Relaxed structures from a DFT study of K on In's site in InAl3P4 (P-43m)

They can include metastable forms and reference structures, such as a clean host or a free molecule. Learned potentials proposed many of the starting structures, and made any amorphous part.

A periodic cell (Al18In5KP24, charge -1, net moment 1 μB), relaxed in DD-RSH-CAM:
48
Lattice="-5.5794 -5.5794 5.5794 -5.5794 5.5794 5.5794 -5.5794 0 -11.1589" pbc="T T T"
P -7.052 1.402 -7.05
Al -8.34 -2.705 -5.587
In -5.538 0.012 -5.607
Al -8.381 2.723 -5.601
P -7.013 -1.395 -4.123
P -9.752 1.461 -4.117
P -9.428 -3.774 -3.781
Al -5.601 -2.774 -2.777
Al -8.407 0.018 -2.791
Al -2.78 0.049 -2.759
Al -11.269 2.801 -2.819
Al -5.607 2.802 -2.798
Al -11.236 -2.727 -2.735
P -4.11 -1.479 -1.484
P -7.057 1.461 -1.472
P -9.727 4.08 -1.48
P -7.028 -4.108 -1.401
P -9.742 -1.408 -1.415
P -12.655 1.428 -1.427
In -5.579 -0.026 -0.059
Al -8.396 -2.763 0.02
K -16.191 0.042 0.029
Al -8.391 2.782 -0.006
In -11.191 0.025 0.052
P -7.044 -1.424 1.434
P -4.139 1.416 1.395
P -9.721 -4.111 1.455
P -12.674 -1.459 1.452
P -9.721 1.474 1.482
P -7.088 4.118 1.456
Al -2.792 -0.06 2.719
Al -5.638 2.713 2.716
Al -5.664 -2.809 2.811
Al -8.393 -0.01 2.792
Al -13.93 0.003 2.867
P -3.917 3.824 3.819
P -7.048 -4.135 4.125
P -4.144 -1.459 4.098
P -9.744 -1.446 4.125
P -7.082 1.452 4.121
Al -8.37 -2.83 5.515
In -5.582 0.003 5.537
In -11.168 -0.015 5.622
Al -8.374 2.804 5.622
P -7.04 -1.452 6.977
P -7.051 4.117 7.003
P -9.742 1.46 7.051
Al -8.366 -0.013 8.309

A periodic cell (Al18In5KP24, charge -2), relaxed in DD-RSH-CAM with forces of up to 0.10 eV/Å left:
48
Lattice="-5.5794 -5.5794 5.5794 -5.5794 5.5794 5.5794 -5.5794 0 -11.1589" pbc="T T T"
P -7.018 1.419 -7.07
P -9.717 -1.455 -7.018
K -11.147 -5.498 -5.576
In -5.545 0.003 -5.637
Al -8.362 2.757 -5.63
Al -8.35 -2.769 -5.549
P -6.986 -1.409 -4.14
P -9.698 1.458 -4.123
P -12.733 3.968 -4.001
P -9.519 -3.934 -3.936
Al -11.134 -2.766 -2.776
Al -5.587 -2.775 -2.778
Al -13.94 -0.051 -2.781
Al -8.372 -0.001 -2.801
Al -2.8 0.037 -2.812
Al -11.203 2.75 -2.778
P -4.086 -1.483 -1.477
P -7.038 1.472 -1.487
P -9.684 4.089 -1.484
P -7.018 -4.114 -1.413
P -9.719 -1.403 -1.418
P -12.618 1.414 -1.406
In -5.556 0.001 -0.075
Al -8.368 -2.755 -0.001
Al -8.369 2.785 -0.004
In -11.172 0.002 0.065
P -9.719 -4.114 1.411
P -7.013 -1.399 1.408
P -4.118 1.417 1.402
P -12.647 -1.477 1.468
P -9.698 1.473 1.484
P -7.056 4.092 1.475
Al -11.154 -2.776 2.771
Al -5.604 -2.766 2.771
Al -2.799 -0.053 2.772
Al -13.935 0.036 2.809
Al -8.364 -0.003 2.794
Al -5.537 2.754 2.769
P -7.205 -3.945 3.939
P -4.002 3.966 3.991
P -9.747 -1.415 4.13
P -7.041 1.459 4.114
Al -8.384 -2.773 5.541
In -11.188 -0.002 5.626
In -5.58 0.001 5.574
Al -8.375 2.755 5.625
P -7.019 -1.456 7.011
P -9.723 1.419 7.062

A periodic cell (Al18In5KP24, charge -1, net moment 1 μB), relaxed in DD-RSH-CAM:
48
Lattice="-5.5794 -5.5794 5.5794 -5.5794 5.5794 5.5794 -5.5794 0 -11.1589" pbc="T T T"
Al -8.322 -0.081 -8.361
P -9.63 4.034 -7.06
P -9.686 -1.472 -6.986
P -7.011 1.424 -7.045
In -11.139 -0.005 -5.564
In -5.558 -0.026 -5.626
Al -8.362 2.762 -5.603
Al -8.341 -2.824 -5.512
P -12.568 -1.474 -4.118
P -6.984 -1.438 -4.116
P -9.679 1.441 -4.106
P -9.605 -4.073 -4.025
P -12.631 4.02 -4.039
Al -2.853 -0.056 -2.866
Al -11.095 -2.82 -2.774
Al -8.356 -0.015 -2.79
Al -11.168 2.75 -2.769
Al -13.923 -0.077 -2.734
P -7.025 1.454 -1.463
P -9.667 4.084 -1.457
P -7.018 -4.125 -1.428
P -4.078 -1.503 -1.434
P -9.703 -1.426 -1.424
P -12.599 1.415 -1.408
In -5.542 0.006 -0.052
Al -8.359 -2.772 -0.015
Al -8.355 2.775 0.012
In -11.161 -0.014 0.054
P -9.717 -4.11 1.419
P -7.021 -1.412 1.424
P -4.094 1.395 1.449
P -12.629 -1.48 1.474
P -9.688 1.458 1.48
P -7.007 4.076 1.482
Al -5.507 -2.714 2.72
Al -11.167 -2.785 2.783
Al -13.946 0.013 2.798
Al -8.35 0.017 2.807
Al -11.148 2.786 2.808
Al -5.497 2.758 2.824
P -7.414 -3.74 3.729
P -9.737 -1.418 4.123
P -7.015 1.45 4.136
K -5.834 -5.298 5.341
Al -8.437 -2.714 5.63
In -11.184 0.011 5.621
Al -8.319 2.755 5.659
P -9.687 1.395 7.068

A periodic cell (Al18In5KP24, charge +1, net moment 3 μB), relaxed in DD-RSH-CAM:
48
Lattice="-5.5794 -5.5794 5.5794 -5.5794 5.5794 5.5794 -5.5794 0 -11.1589" pbc="T T T"
P -9.696 -1.47 -7.037
P -7.055 1.403 -7.037
Al -8.304 -2.733 -5.589
In -5.561 -0.012 -5.59
Al -8.34 2.696 -5.511
P -12.539 4.177 -4.196
P -7.017 -1.43 -4.093
P -9.735 1.436 -4.091
P -9.454 -3.876 -3.821
Al -5.594 -2.805 -2.765
Al -2.877 -0.07 -2.82
Al -13.883 -0.002 -2.844
Al -8.391 0 -2.773
Al -11.219 2.819 -2.827
Al -5.604 2.781 -2.774
Al -11.217 -2.752 -2.705
P -7.062 1.459 -1.454
P -7.047 -4.121 -1.416
P -4.132 -1.505 -1.43
P -9.717 -1.439 -1.419
P -12.619 1.439 -1.444
P -9.725 4.076 -1.446
K -16.409 0.305 -0.323
Al -8.388 -2.787 0.019
In -11.168 0.014 0.038
In -5.593 -0.007 -0.044
Al -8.394 2.765 0.015
P -7.059 -1.424 1.445
P -9.729 -4.118 1.457
P -12.626 -1.466 1.465
P -4.141 1.402 1.463
P -9.716 1.456 1.49
P -7.059 4.107 1.46
Al -5.566 -2.732 2.734
Al -2.749 -0.079 2.734
Al -8.395 -0.003 2.814
Al -5.664 2.693 2.754
Al -13.917 -0.067 2.877
P -7.334 -3.882 3.875
P -3.877 3.8 3.865
P -9.752 -1.441 4.134
P -7.081 1.438 4.157
In -5.557 0.007 5.549
Al -8.465 -2.755 5.629
In -11.179 0.006 5.616
Al -8.333 2.822 5.648
P -7.005 -1.473 6.996
P -9.706 1.439 7.058

A periodic cell (Al18In5KP24, charge -1, net moment 1 μB), relaxed in DD-RSH-CAM:
48
Lattice="-5.5794 -5.5794 5.5794 -5.5794 5.5794 5.5794 -5.5794 0 -11.1589" pbc="T T T"
P -7.061 1.401 -7.076
Al -8.417 2.76 -5.655
Al -8.298 -2.709 -5.627
In -5.551 0.024 -5.631
K -10.894 -5.296 -5.332
P -6.991 -1.406 -4.131
P -9.732 1.448 -4.143
P -9.316 -3.733 -3.72
Al -5.579 -2.79 -2.787
Al -8.393 0.016 -2.813
Al -2.797 0.01 -2.796
Al -11.241 2.755 -2.819
Al -5.599 2.781 -2.81
Al -11.228 -2.712 -2.717
P -4.121 -1.482 -1.475
P -7.049 1.445 -1.477
P -9.73 4.075 -1.477
P -7.013 -4.12 -1.411
P -9.719 -1.405 -1.42
P -12.649 1.398 -1.447
Al -8.384 -2.777 0.009
In -11.194 0.013 0.047
In -5.571 -0.012 -0.046
Al -8.382 2.768 -0.011
P -9.722 -4.125 1.431
P -12.656 -1.489 1.433
P -7.042 -1.427 1.417
P -4.131 1.423 1.415
P -7.072 4.094 1.448
P -9.713 1.452 1.465
Al -2.812 -0.085 2.728
Al -5.648 -2.813 2.774
Al -8.377 -0.014 2.791
Al -5.577 2.754 2.765
Al -13.886 -0.056 2.872
P -7.13 -4.078 4.024
P -4.112 4.017 4.04
P -4.164 -1.476 4.117
P -9.752 -1.446 4.104
P -7.056 1.442 4.113
Al -8.394 -2.823 5.507
In -11.167 -0.029 5.621
In -5.602 -0.016 5.564
Al -8.386 2.76 5.602
P -7.057 -1.477 6.994
P -9.733 1.426 7.051
P -7.106 4.024 7.056
Al -8.42 -0.081 8.365
